First-principles data

Task: estimate the r2SCAN meta-GGA result for cobalt at the Σ5 (310)[001] symmetric tilt grain boundary in fcc rhodium (substitutional at a Rh site 0.6 Å from the GB plane, one solute per 0.91 nm²) (remark: this method missed its lab check).
Answer: segregation energy from a substitutional site in bulk Rh (negative if bound) -0.04 eV